- AlAg2BaTe4 in I-42m: DFT-PBEsol energy of formation -0.57 eV per atom
- CuPdPtNi in F-43m: DFT-r2SCAN energy of formation -0.08 eV per atom
- Ni3In3Co4 in P3m1: PET-OMat-S (machine-learned potential) energy of formation 0.40 eV per atom
- Ag2CuSbTe4 in I-42m: DFT-r2SCAN energy of formation -0.06 eV per atom
- Al2Pu in Cmmm: MS1 (remark: doubtful: it includes the strain energy of another functional's geometry) energy of formation -0.47 eV per atom [measured: Al2Pu (Fd-3m): formation enthalpy = -141.9 kJ/mol, or -0.4902 eV/atom]
- GaAgS2 in P3m1: DFT-r2SCAN energy of formation -0.51 eV per atom [measured: GaAgS2 (I-42d): formation enthalpy = -302.8 kJ/mol, or -0.7846 eV/atom (298 K, EMF)]
- Co2Ni9As in P4/mmm: DFT-r2SCAN energy of formation -0.04 eV per atom
- FeNaCs2I6 in P-3m1: DFT-PBEsol energy of formation -1.08 eV per atom
- Fr2PdF6 in Fm-3m: DFT-PBEsol energy of formation -2.13 eV per atom
- SnVTiS6 in R3: DFT-r2SCAN (remark: doubtful: it includes the strain energy of another functional's geometry) energy of formation -0.91 eV per atom
- Hf2GeAs3 in P-4m2: DFT-PBEsol energy of formation -0.78 eV per atom
- LaNiRhSn2 in P4/nmm: PET-OMat-S (machine-learned potential) energy of formation -0.68 eV per atom
- NiCr8 in I4/mmm: DFT (LDA) (remark: doubtful: it includes the strain energy of another functional's geometry) energy of formation 0.13 eV per atom
- CuLiSO4 in I-4: PBEsol+D3(BJ) energy of formation -1.44 eV per atom
- SnGe3Si6 in R3m: DFT-PBEsol energy of formation 0.06 eV per atom
- In3ScS6 in R32, R32 ordering, 38% unlike pairs: DFT-HSE06 energy of formation -0.98 eV per atom
- TiMnPtZn in I-4m2: DFT (LDA) (remark: doubtful: it includes the strain energy of another functional's geometry) energy of formation -0.38 eV per atom
- Ga5Mn2Hf in I4/mmm, ferromagnetic: LAK (remark: doubtful: it includes the strain energy of another functional's geometry) energy of formation -0.26 eV per atom
- In2PbC in P63/mmc: r2SCAN+SOC energy of formation 0.58 eV per atom
- FeP4 in C2221: WC (remark: doubtful: it includes the strain energy of another functional's geometry) energy of formation -0.47 eV per atom
- La2PbO4 in Cmcm: DFT-HSE06 energy of formation -2.73 eV per atom
- MnGeO4 in C2/m: DFT-PBEsol (remark: doubtful: it includes the strain energy of another functional's geometry) energy of formation -1.63 eV per atom
- CuLiSe in P63/mmc: DFT (LDA) energy of formation -0.63 eV per atom
- AcCuTeO6 in P312: SevenNet-l3i5 (machine-learned potential) energy of formation -1.62 eV per atom